First-principles data

According to SevenNet-0 (machine-learned potential), ZrTi3Si2Ge2 [Pm] has a shear modulus (Hill average) of 50.63 GPa, a Young's modulus (Hill average) of 133.1 GPa, a Poisson's ratio (Hill average) of 0.315, a longitudinal speed of sound in a polycrystal of 5.804 km/s, a transverse speed of sound in a polycrystal of 3.018 km/s and an elastic Debye temperature of 396.6 K.